We ran r2SCAN meta-GGA on molybdenum monoboride (I41/amd) and found that its density of states within about 0.4 eV of the Fermi energy is 0.339 states/eV per atom.

We ran PET-MAD-S 1.6+D3(BJ) (machine-learned potential) on Cs2Ga2Cl3F3 (R3m) and found that its highest zone-center phonon frequency of the computed cell is 484.0 1/cm.